Calculated properties

Crystal; Case; Method; Remark; Generalized stacking fault energy (GSFE) [mJ/m²]
the midpoint of the slip by 1/3[1-100] on (0001) in a random hcp Ru0.917Al0.083 alloy; without segregation; PBEsol on r²SCAN geometries; not checked against measurements; 824
GSF configuration at 50% of the 1/6[11-2] slip vector on (111) in a chemically disordered fcc Cu₀.₈₃₃Ga₀.₁₆₇ alloy; in the absence of segregation; RPBE on r²SCAN geometries; not checked against measurements; 111
GSF configuration at 50% of the 1/6[11-2] slip vector on (111) in a chemically disordered fcc Au₀.₇₅Pd₀.₂₅ alloy; in the absence of segregation; RPBE on r²SCAN geometries; not checked against measurements; 108
half-displacement state of (0001)-plane slip along 1/3[1-100] in random hcp Ru₀.₉₁₇Mo₀.₀₈₃; in the absence of segregation; DFT-r2SCAN; not checked against measurements; 921